Computed values

When an As-for-Se substitution in trigonal SnPtS3Se [P3m1] (ε_biaxial = -0.8%, strain plane (0001) in the ordered-cell basis, doping level 1/4) is calculated with DFT-PBE (remark: doubtful: the moment doesn't fit the electron count, so bands are partly filled on this k-mesh), the net μ_spin per cell is 0.778 μB and the maximum atom-resolved spin moment is 0.313 μB.